First-principles data

| crystal | symmetry | system | theory | result |
|---|---|---|---|---|
| In3GaSb4 | No. 121 | +1% uniaxial strain along [110] | GGA-PBEsol | ΔE vs. the undeformed cell 0.579 meV atom⁻¹; uniaxial stress (tension positive) 0.570 GPa |
| Mg5MnS6 | No. 12 | - | HSE | net spin moment 0.4 μB/atom |
| BaMgCu | No. 129 | +2% biaxial strain in the (001) plane | MS2 | density of states within about 0.2 eV of the Fermi energy 0.795 states/eV per atom |
| ZrTiVN4 | Cmc21 | - | HSE | computed band gap 0.0 eV |